We ran hybrid DFT (HSE06) on the (110) facet of tetragonal Ca3AgIn2 in #123 (5.2 Å slab) and found that its calculated VBM–CBM gap is 0.00 eV.